Simulation summary

| Crystal | Case | Theory | Remark | Result |
|---|---|---|---|---|
| Ru(tmm)(CO)3 adsorbed on Ru(0001) precovered with 10.1 O per nm² | 1.59 nm² cell, tmm: trimethylenemethane | optB88-vdW//rev-vdW-DF2 | the same calculation in rev-vdW-DF2 missed its lab check on clean surfaces; an adsorbed state may be short-lived | change in adsorption energy from the clean surface (positive if weaker) 1.77 eV |
| cyclo[C(CHCH)CHCHCHCH] surface species on nickel (111) | - | rev-vdW-DF2 | - | net Bader charge on the adsorbate -0.69 e; work function change on adsorption (one adsorbate per 0.85 nm²) -1.16 eV; highest harmonic wavenumber of the adsorbate 3096 cm-1 |
| amorphous Al2O3 bearing 7.2 OH per nm², with adsorbed CH2F2 | associative (non-dissociative) adsorption at 0.90 nm⁻² | ωB97M-V//r2SCAN+rVV10 | not checked against measurements; one small patch, and a learned potential made the glass; the surface is metastable, as it has a lower form | adsorption energy (negative if bound) -0.58 eV |
| pristine Mo(110) | reaction Mo(NMe2)4 → C8H23MoN4* + H* (by C-H scission; Mo(NMe2)4 = tetrakis(dimethylamido)molybdenum) at a full inhibitor layer of butanethiol (bound by BuSH → C4H9S* + ½ H2; 5.9 per nm²), 10 Pa gas pressure, 1.54 nm² cell | transition-state theory on r2SCAN+rVV10 | not checked against measurements; a structure isn't fully relaxed; from a constrained structure, not a true saddle; its electronic state is in doubt; the inhibitors move aside, over an unknown barrier; with estimated vibrations | Arrhenius activation energy of the reaction from the adsorbed state (250 °C) 6.55 eV; log10 of the prefactor of the reaction from the adsorbed state in s⁻¹ (250 °C) 9.4; log10 of the rate constant of the reaction from the adsorbed state in s⁻¹ (250 °C) -53.7; log10 of the reaction probability per collision (250 °C) -69.0 |